Computed values

According to rev-vdW-DF2, ZrMoSiGe (Pmmm, No. 47) (at 6 gigapascals) has a theoretical band gap of 0.00 eV.
According to DFT (LDA), Si2N2O (Cmc21) (+2% uniaxial strain along [100], other dimensions held) has a theoretical band gap of 5.31 eV.
At the GW (G₀W₀@PBE) level, cubic cesium lead bromide (Pm-3m, No. 221) shows a theoretical band gap of 2.43 eV.
According to DFT (LDA), Th2SbN2 (I4/mmm) has a theoretical band gap of 0.00 eV.